Formula	Case	Functional	Remark	Transition level above valence band of amorphous Si3N4 (+1/0) [eV]
N_O near the SiO2/Si3N4 interface	at a depth of 0.3 Å in amorphous SiO2 from interface 2, 2-fold coordinated by Si	TASK	one site in one model; one charge is only metastable; the same calculation in HSE06 missed its lab check	-2.18